Task: estimate the AM05 result for Cu3Au-type Pt<sub>3</sub>In (remark: without LO-TO splitting).
Answer: highest-frequency Γ mode without LO–TO splitting 191 1/cm

Q: What does PBE give for tetragonal perovskite strontium zirconate (remark: without LO-TO splitting)?
A: The highest-frequency Γ mode without LO–TO splitting is 775 1/cm.

Task: estimate the PBEsol result for Nb<sub>3</sub>Si in Pm-3m (remark: doubtful).
Answer: average DOS within approximately ±0.2 eV of the Fermi level 0.955 states/eV per atom

Q: What does PBE give for W<sub>2</sub>HfVS<sub>8</sub> in Pmm2?
A: The average DOS within approximately ±0.4 eV of the Fermi level is 0.465 states/eV per atom.

Task: estimate the PBEsol result for Ba<sub>2</sub>SnTiO<sub>6</sub> in P4/mmm (remark: doubtful).
Answer: average electron effective mass 0.65 m0

Q: What does MACE-MPA-0 (machine-learned potential) give for PtCd<sub>2</sub> in Fm-3m?
A: The G<sub>VRH</sub> is 14.23 GPa, the isotropic Young's modulus in the Voigt–Reuss–Hill (VRH) scheme is 40.20 GPa, the elastic stiffness c11 is 92.29 GPa, the elastic stiffness c12 is 68.81 GPa and the elastic stiffness c44 is 16.18 GPa.

Q: What does PBE give for Sn2GeSi3N8 in Pm (-2.4% uniaxial strain along [001])?
A: The calculated direct band gap is 1.627 eV.

Task: estimate the PBE result for LuAu<sub>2</sub>In in Fm-3m (+3% biaxial strain in (001), no Poisson relaxation).
Answer: calculated bandgap 0.0 eV

Q: What does PBE give for wurtzite indium nitride (+1.5% (0001) biaxial strain)?
A: The strain component in the direction normal to (0001) is -1.118 %.

Task: estimate the MACE-MPA-0 (machine-learned potential) result for In<sub>2</sub>GaAlN<sub>4</sub> in P3m1.
Answer: atomic volume 14 Å^3/atom

Task: estimate the LAK result for Si<sub>3</sub>Ge<sub>2</sub>Sn in Imm2.
Answer: calculated bandgap 0.6 eV

Task: estimate the PET-OMat-S (machine-learned potential) result for Mn<sub>3</sub>Co<sub>3</sub>Al<sub>2</sub> in P-4m2.
Answer: lowest zone-centre optic mode frequency (negative when imaginary) 130.8 1/cm